First-principles data

chromium disilicide (P6_422), uniaxial [0001] strain of +1.2%; optB88-vdW; effective mass of electrons 0.86 m_e [expt.: unstrained CrSi2 (C40, P6222): electron mass 12 m_e (density-of-states)]
cubic PbZrO3 (Pm-3m); RPBE; effective mass of electrons 0.28 m_e
Li2H2AsCl (Pm), on the lattice of Li2H2PCl; vdW-DF; near-Fermi-level density of states (DOS, window half-width ≈ 0.2 eV) 0.059 states/eV per atom
Hf4VC5 (R-3m); PBEsol; cell volume per atom 12 Å³ per atom
MoReSe4 (P-6m2); PBE (remark: doubtful: it includes the strain energy of another functional's geometry); formation enthalpy -0.4 eV atom⁻¹
ordered InP0.75As0.25 (P-4m2); AM05 (remark: without LO-TO splitting); top zone-centre optical mode 323 cm⁻¹
ScCu2GaO4 (P-3m1), +1.6% uniaxial strain along [0001]; MACE-MPA-0 (machine-learned potential); strain energy 2.793 meV atom⁻¹; σ_uniaxial (tensile > 0) 4.527 GPa
SnSi2O6 (C2); rigid-ion Morse (force field); cell volume per atom 15 Å³ per atom